* Ag4Mo2O9 (space group P-1): r2SCAN meta-GGA ρλ product along the least favorable axis 462 ×10⁻¹⁶ Ω m², degree of spin polarization of the current -3 %
* Y2IrSi (space group P21/m): r2SCAN meta-GGA DOS at the Fermi level (SOC included) 0.62 per eV per atom, E_coh with spin-orbit coupling 5.71 eV atom⁻¹
* Bi(HF)(BF4)2F (space group P21/m): r2SCAN+rVV10 shifted to the HSE06 gap refractive index along the a axis at 589 nm 1.50, real part of the refractive index for E ∥ b at 589 nm 1.51, RI (λ = 589 nm, ⊥ ab plane) 1.51
* C12H10N2O5Pb (space group Cc): r2SCAN+rVV10 pressure coefficient of the band gap dE_g/dP -175 meV/GPa, theoretical volume deformation potential of the band gap a_V 3.45 eV, theoretical change in the smallest direct energy gap per unit volumetric strain 3.21 eV, bulk modulus 19.7 GPa